[LAK on r2SCAN geometries] amorphous InGaZnO4 with a low mass density of 5.24 g cm⁻³, O atom (bonded to 1 In, 1 Ga and 1 Zn; 3.04 Å from the defect) at an O vacancy (charge +2; the missing O was bonded to 1 In, 1 Ga and 1 Zn; nearest metals In at 2.2 Å, Zn at 2.2 Å, Ga at 2.8 Å, Zn at 3.1 Å and In at 3.5 Å) (remark: such values missed their lab check; a learned potential made the glass; includes a lasting rearrangement of the glass): ¹⁷O quadrupole coupling C_Q (eQV_zz/h) = 4.82 MHz